Simulation summary

[r²SCAN on HSE06 geometries] w-aluminum nitride, Ag substitutional on Al, charge 0, spin 1, about C1 symmetry, nucleus: N with 3 Al at 1.87 to 1.89 Å and 1 Ag at 2.17 Å, with the most spin: quadrupole coupling eQVzz/h of ¹⁴N = 3.85 MHz, net spin on the atom (in its Voronoi cell) = 0.441 electrons
[r²SCAN on HSE06 geometries] hexagonal boron nitride, pair made of a Be substitutional on B and a Be substitutional on B, at the measured lattice, charge +1, spin 3/2, about C1 symmetry, nucleus: N with 2 B at 1.45 Å and 1 Be at 1.66 Å, 2.68 Å from the atom with the most spin: quadrupole coupling eQVzz/h of ¹⁴N = 3.11 MHz, net spin on the atom (in its Voronoi cell) = 0.441 electrons